Formula & Symmetry & System & Method & Result \\
\hline
TcAs & Pnma, #62 & compare: mixture & PBEsol & PBEsol equilibrium volume 14.96 Å³ per atom; E$_{form}$ at the PBEsol level -0.242 eV/atom \\
Ca$_2$SbO$_6$H$_3$ & P6$_3$cm, #185 & - & r²SCAN, for one domain at 0 K & magnitude of d$_{33}$ along [001] 15.4 pC/N \\
LaCo2Ge2 & I4/mmm & - & PBEsol & formation energy from the elements -0.63 eV/atom \\
PaEuS$_4$ & I4$_1$/amd, #141 & - & r²SCAN & mass per unit volume 6.06 g/cm³; E$_{hull}$ (compound itself excluded from the hull) 66 meV per atom; crystal binding energy relative to isolated atoms 5.28 eV/atom \\